Calculated properties

MoP (No. 187), migration of the Ir interstitial by r²SCAN (remark: not checked against measurements) => migration barrier in all three dimensions 2.03 eV, highest saddle-point energy along the Ir diffusion path relative to bulk Ir 7.55 eV
shorted thin-film capacitor of wurtzite-structured Al₀.₆₇Sc₀.₃₃N(0001) with Ti-terminated TiN(111) as top and bottom electrodes, 8 cation planes thick, ordered alloy with zigzag chains of the rarer cation, rock-salt TiN strained to fit the film, abrupt single-domain model, polarized from bottom to top, with one N vacancy in the outermost layer at the top interface, one per 55 Å², neutral cell, planes counted from the interface that the polarization points away from by r2SCAN+rVV10 (remark: not checked against measurements; the electrode is strained by up to 5.6%) => Bader charge averaged over the cations in cation plane 1 2.15 e, Bader charge averaged over the cations in cation plane 2 2.23 e, Bader charge averaged over the cations in cation plane 3 2.23 e, Bader charge averaged over the cations in cation plane 4 2.23 e, Bader charge averaged over the cations in cation plane 5 2.23 e, Bader charge averaged over the cations in cation plane 6 2.23 e